Q: What does rev-vdW-DF2 give for trigonal Ge2Bi2Te5?
A: The mean atomic volume is 31.2 Å3/atom.

Task: estimate the PBEsol result for CdPb4SeTe4 (space group Imm2).
Answer: average electron effective mass 0.21 m0

Q: What does rev-vdW-DF2 give for Hf2ZrSe4Te2 (space group Cm, no. 8)?
A: The mean atomic volume is 26.8 Å3/atom.

Task: estimate the PBEsol result for ordered Hg0.5Cd0.5S0.5Te0.5 (space group R3m, no. 160) (+1% equibiaxial strain in (0001)) (remark: without LO-TO splitting).
Answer: top zone-centre optical mode 256 cm-1

Q: What does HSE06 give for Y4Al5Zn (space group Amm2, no. 38) (uniaxial strain ∥ [100]: +0.5%)?
A: The average DOS within approximately ±0.2 eV of the Fermi level is 0.611 states/eV per atom, the strain energy E_s is 0.210 meV atom⁻¹ and the uniaxial tensile stress (negative in compression) is 0.648 GPa.

Q: What does LDA give for In2GaP2As (space group Immm, no. 71) (at 10 GPa)?
A: The average DOS within approximately ±0.2 eV of the Fermi level is 0.473 states/eV per atom.

Q: What does HSE06 give for ordered LiAl0.5Ga0.5Se2 (space group I-4, no. 82)?
A: The mean atomic volume is 23.3 Å3/atom.

Task: estimate the optB88-vdW result for K4IrS4 (space group C2/m, no. 12) (remark: not the ground state).
Answer: average DOS within approximately ±0.2 eV of the Fermi level 0.456 states/eV per atom, electron spin polarization in an energy window around E_F -84.21 % and maximum site-projected spin moment 1.331 Bohr magnetons

Q: What does HISS give for HgVS2 (space group Pmc2_1, no. 26) (collinear AFM, moments changing sign from one (100) plane to the next)?
A: The calculated bandgap is 0.00 eV.

Task: estimate the LAK result for Ti2RuPt3Si4 (space group P-4m2) (at 15 GPa).
Answer: calculated bandgap 0.00 eV

Q: What does PET-OMat-S+D3(BJ) (machine-learned potential) give for Rb2CaMgBi2 (space group P-4m2, no. 115) (remark: without LO-TO splitting)?
A: The top zone-centre optical mode is 203 cm-1.

Q: What does LDA give for HfZn (space group P4/nmm)?
A: The mean atomic volume is 16.6 Å3/atom.

Task: estimate the PBEsol result for ZnNbF6 (space group Fm-3m, no. 225) (-1.5% equibiaxial strain in (001)) (remark: doubtful: the average over energy may be far from the value at the Fermi level itself, and can even change the other way).
Answer: average DOS within approximately ±0.2 eV of the Fermi level 1.800 states/eV per atom

Task: estimate the PBEsol result for scandia (space group R3m, no. 160).
Answer: energy relative to the C2/m phase 63.93 meV atom⁻¹

Task: estimate the PET-OMat-S (machine-learned potential) result for TiCoGe (space group P-62m, no. 189) (at 10 GPa).
Answer: mean atomic volume 13.0 Å3/atom

Task: estimate the LDA+U result for Rb2MgMnF6 (space group P4/mmm, no. 123) (+0.5% equibiaxial strain in (001)) (remark: not the ground state).
Answer: net magnetic moment μ 0.50 μ_B/atom